Task: estimate the DFT-r2SCAN result for CoPt5Zn4 (P4/mmm).
Answer: magnetisation 0.21 T and spin polarisation at Fermi level -24 %

Q: What does DFT-r2SCAN give for RbCeRuH₆ (F4̄3m)?
A: The magnetisation is 0.10 T.

Task: estimate the DFT-r2SCAN result for Pd₃Ag (Cmmm).
Answer: magnetisation 0.094 T and spin polarisation at Fermi level -18 %

Q: What does r2SCAN+U give for Ni₂(OH)₃Cl (R3̄m)?
A: The magnetisation is 0.49 T.

Q: What does r2SCAN+U+rVV10 give for MgCo₅MnO₁₂ (P1)?
A: The magnetisation is 0.12 T.

Q: What does DFT-r2SCAN give for V₃Co₂₀B₆ (Fm3̄m)?
A: The magnetisation is 0.90 T and the spin polarisation at Fermi level is -50 %.

Q: What does r2SCAN+rVV10 give for Rb4PaNp3Te8 (R-3m)?
A: The magnetisation is 0.27 T and the spin polarisation at Fermi level is 100 %.

Task: estimate the r2SCAN+U result for Li₄AlCrO₆ (C2).
Answer: magnetisation 0.12 T

Q: What does DFT-r2SCAN give for Pb₂CuNpS₅ (Cmc2₁)?
A: The magnetisation is 0.11 T.

Q: What does DFT-r2SCAN give for Na4Mn3CrS8 (C2/m)?
A: The magnetisation is 0.040 T and the spin polarisation at Fermi level is 42 %.

Q: What does r2SCAN+U give for GaAlCrF₆ (C2)?
A: The magnetisation is 0.35 T.

Task: estimate the DFT-r2SCAN result for Hf6CrRu5 (Immm).
Answer: magnetisation 0.10 T and spin polarisation at Fermi level -59 %

Q: What does DFT-r2SCAN give for La₂NiIr₃P₄ (P4̄m2)?
A: The magnetisation is 0.067 T and the spin polarisation at Fermi level is -16 %.

Q: What does DFT-r2SCAN give for Ba₂InIrO₆ (C2/m)?
A: The magnetisation is 0.16 T.

Q: What does DFT-r2SCAN give for ScMn₃Ge₂ (P6₃/mmc)?
A: The magnetisation is 0.34 T and the spin polarisation at Fermi level is -23 %.

Q: What does r2SCAN+U give for CsNaWF₆ (P3̄1c)?
A: The magnetisation is 0.13 T.